## rhombohedral Sn₂SiC₂ (space group No. 160)
PBEsol results
density: 5.731 g/cm³
mean distance to the nearest neighbour: 2.137 Å
lattice constant a: 3.273 Å
lattice constant c: 54.26 Å
mean distance from the Sn site to its first shell of neighbours: 2.883 Å